Computed values

PET-OMAD-S (machine-learned potential) run on WO3 in Pm-3m, -0.5% uniaxial strain along [110] finished: frequency of the lowest Γ-point optical mode (negative values denote imaginary frequencies) = -197.2 cm⁻¹
PBEsol run on Li2LuInO4 in I-4m2, on the lattice of Li2ScInO4 finished: frequency of the lowest Γ-point optical mode (negative values denote imaginary frequencies) = 83.57 cm⁻¹
PET-OMAD-S (machine-learned potential) run on SnSb2Te4, isolated sheet finished: frequency of the lowest Γ-point optical mode (negative values denote imaginary frequencies) = 30.65 cm⁻¹
SevenNet-l3i5 (machine-learned potential) run on InGaAl2O6 in R3 finished: frequency of the lowest Γ-point optical mode (negative values denote imaginary frequencies) = 159.8 cm⁻¹
PET-OMAD-S (machine-learned potential) run on cubic NaSrHg2 in Fm-3m finished: frequency of the lowest Γ-point optical mode (negative values denote imaginary frequencies) = 44.74 cm⁻¹
MACE-MPA-0 (machine-learned potential) run on tetragonal YPbPSe in P4/mmm finished: frequency of the lowest Γ-point optical mode (negative values denote imaginary frequencies) = 45.14 cm⁻¹
PBEsol run on trigonal Y2O2Se in P-3m1, in the La2O2Se lattice finished: frequency of the lowest Γ-point optical mode (negative values denote imaginary frequencies) = 88.21 cm⁻¹, ε_∞ (isotropic average) = 5.541
PBE run on wurtzite AlP in P63mc, in the GaP lattice finished: frequency of the lowest Γ-point optical mode (negative values denote imaginary frequencies) = 105.3 cm⁻¹, ε_∞ (isotropic average) = 8.213, direction-averaged n(0) = 2.866, birefringence (n_e − n_o) = 0.064; vs expt.: unstrained AlP (F-43m): electronic permittivity 7.54; unstrained AlP (zincblende, F-43m): refractive index 3 (300 K)
PET-OMAD-S (machine-learned potential) run on tetragonal Zn2STe in P-4m2 finished: frequency of the lowest Γ-point optical mode (negative values denote imaginary frequencies) = 68.06 cm⁻¹
PBEsol run on beta-BaCu2S2, +2% uniaxial strain parallel to [100] finished: frequency of the lowest Γ-point optical mode (negative values denote imaginary frequencies) = 74.08 cm⁻¹
MACE-MPA-0 (machine-learned potential) run on orthorhombic Al2SbAs in Pmn21 finished: frequency of the lowest Γ-point optical mode (negative values denote imaginary frequencies) = 63.07 cm⁻¹
PBEsol run on rhombohedral PbSnS2 in R-3m finished: frequency of the lowest Γ-point optical mode (negative values denote imaginary frequencies) = 47.71 cm⁻¹
PBE run on magnesite (MgCO3) in R-3c, +1% (0001) biaxial strain finished: frequency of the lowest Γ-point optical mode (negative values denote imaginary frequencies) = 200.6 cm⁻¹, ε_∞ (isotropic average) = 2.740, direction-averaged n(0) = 1.655, birefringence (n_e − n_o) = -0.199; vs expt.: unstrained MgCO3 (magnesite, R-3c): refractive index 1.65 (orientation-averaged, visible, relative to air), size of the birefringence 0.191 (at 589 nm)
PBEsol+U run on ZnH2O2, isolated sheet finished: frequency of the lowest Γ-point optical mode (negative values denote imaginary frequencies) = 234.9 cm⁻¹
rev-vdW-DF2 run on tetragonal PbO, -0.5% (001) biaxial strain finished: frequency of the lowest Γ-point optical mode (negative values denote imaginary frequencies) = 81.93 cm⁻¹
vdW-DF-cx run on 2H-SnS2 in P-3m1, +5.4% shear strain between [1-100] and [0001] finished: frequency of the lowest Γ-point optical mode (negative values denote imaginary frequencies) = 193.4 cm⁻¹